Computed values

crystal, space group, system, method, remark, result
orthorhombic CGeSiSn, Pmn2₁, uniaxial [001] strain of +1%, DFT-PBEsol, -, length of lattice vector a 3.719 angstrom; cell length b 7.376 angstrom; unit-cell edge length c 5.324 angstrom; volumetric mass density 5.264 g/cc; mean NN distance 2.082 angstrom; shortest C–neighbor distance in the first coordination shell 1.881 angstrom
monoclinic BrCl₂La, Pm, -, DFT-PBE, -, calculated Eg 4.0 eV
Mo2SeTe3, P-6m2, P3m1 order with 15% unlike pairs, PET-MAD-S 1.6 (machine-learned potential), doubtful: it includes the strain energy of another functional's geometry, formation energy per atom -0.4 eV/atom
tetragonal AgNaO, P4/mmm, -, WC, -, lowest ω_opt(Γ) (< 0 if imaginary) 73.16 cm^-1
monoclinic BMgNaO₃, C2/c, "uniaxial strain ∥ [100]: +1%, transverse dimensions constant", GLLB-SC, -, calculated minimum vertical band gap 7.223 eV
trigonal CHfN₂Ti₂, P3m1, -, vdW-DF2, -, calculated Eg 0.0 eV
tetragonal Co₂FeMn, P4mm, "uniaxial strain ∥ [100]: +1%, transverse dimensions constant", WC, doubtful, calculated Eg 0.0 eV
NbSnSe2Te2, P2/m, "-4.5% biaxial strain in the (001) plane, other dimensions held", DFT-r2SCAN, -, density of electronic states g(E) within roughly 0.2 eV on either side of the Fermi level 0.366 states/eV per atom
rhombohedral Mn₄VWZr₂, R3̄m, -, DFT-PBEsol, -, volumetric mass density 9.641 g/cc; mean NN distance 2.593 angstrom; length of lattice vector a 4.266 angstrom; unit-cell edge length c 20.88 angstrom; Zr-site bond length averaged over the 14 nearest neighbours 2.785 angstrom
monoclinic Ag₂PdSn, Pm, uniaxial [100] strain of +0.8%, DFT-PBE, -, density of electronic states g(E) within roughly 0.2 eV on either side of the Fermi level 0.377 states/eV per atom; E_strain 0.171 meV atom⁻¹; tension-positive uniaxial stress 0.408 GPa
orthorhombic AlN₃Sc₂, Immm, "(001) plane strained biaxially by +1%, remaining dimensions unchanged", optB88-vdW, -, orientationally averaged effective hole mass (harmonic average) 0.417 m0
AgTlI2, P4/mmm, -, DFT-r2SCAN, -, calculated minimum vertical band gap 1.887 eV
Hf3Co4Ni2Si6, F222, +0.5% biaxial strain in the (001) plane, DFT-PBEsol, -, length of lattice vector a 5.257 angstrom; cell length b 9.667 angstrom; unit-cell edge length c 15.61 angstrom; volumetric mass density 8.849 g/cc; mean NN distance 2.355 angstrom; shortest Si–neighbor distance in the first coordination shell 2.227 angstrom
monoclinic NbNi₆V, C2/m, uniaxial [001] strain of -2%, DFT-PBEsol, -, length of lattice vector a 8.081 angstrom; cell length b 3.571 angstrom; unit-cell edge length c 6.925 angstrom; volumetric mass density 9.118 g/cc; mean NN distance 2.459 angstrom; shortest Nb–neighbor distance in the first coordination shell 2.533 angstrom
hexagonal HfS₂Se₂W, P6̄m2, constrained to the WMoS₂Se₂ lattice, DFT-PBE, -, calculated Eg 0.0 eV
trigonal Mo₂NbReS₈, P3m1, ε_biax = -1.5% in the (0001) plane, rev-vdW-DF2, -, density of electronic states g(E) within roughly 0.4 eV on either side of the Fermi level 0.400 states/eV per atom; spin polarization near the Fermi level 3.60 %; E_strain 6.397 meV atom⁻¹; average in-plane stress (tensile positive) -3.398 GPa